First-principles data

Cu3AuPt2 (#123) / optPBE-vdW (remark: doubtful: the average over energy may be far from the value at the Fermi level itself, and can even change the other way) / density of states within about 0.2 eV of the Fermi energy: 0.356 states/eV per atom
Cu2PtTi (#123), on the lattice of HfPtCu2 / BLYP / density of states within about 0.2 eV of the Fermi energy: 1.132 states/eV per atom / ⟨vF⟩: 2.773 10⁵ m/s / spin polarisation of the electronic states near the Fermi level: 20.47 % / highest spin magnetic moment among all atomic sites: 0.753 Bohr magnetons